Calculated properties

| compound | space group | system | functional | remark | energy relative to the ordered R3c structure [meV per atom] |
|---|---|---|---|---|---|
| lithium tantalate | No. 146 | R3 ordering, 71% unlike pairs | MACE-MPA-0 (machine-learned potential) | - | 69.79 |
| GaAlO3 | No. 148 | R-3 ordering, 62% unlike pairs | LDA | doubtful: it includes the strain energy of another functional's geometry | 14.35 |